With RPBE//rev-vdW-DF2, we obtain for the elementary step Ir(acac)(CO)2* → Ir(CO)2* + acac* on Ir(111) predosed with Al to 11.2 per nm² (1.61 nm² cell, acac: acetylacetonate) (remark: the surface itself rearranges; a bond is so stretched that an adsorbate may be little more than its pieces; the layer rearranges into a higher form than its reference, and a lower one may exist; it may split as it lands; the search may have missed a lower arrangement of the layer; no saddle was found on the path) an energy of the proposed path's top above the adsorbed reactant of 0.17 eV.